DFT results

With DFT-LDA, we obtain for tetragonal CoMnHf2(110) (P4/mmm) (film 8.8 angstroms in thickness) (remark: doubtful) a work function φ of 4.10 eV.